Computed values

According to rev-vdW-DF2, atomic C on the Si/Ti-terminated TiSi(210) surface (axes b < c < a, 1.0 C atoms/nm², most stable site) has a height of C above the clean surface's top atoms of -0.32 Å, a distance from C to the nearest Si of 1.83 Å, a distance from C to the nearest Ti of 1.94 Å and a Bader charge of C of -2.16 e.